According to r²SCAN, the (001) face of orthorhombic TiNi2Cu in Pmmn, orthorhombic (thickness t = 4.4 Å) has a density of states within about 0.2 eV of the Fermi level of 0.782 states/eV per atom.

At the GGA-PBEsol level, tetragonal BaEu3H4Cl4 in I4mm, tetragonal shows a bulk modulus of 44 GPa.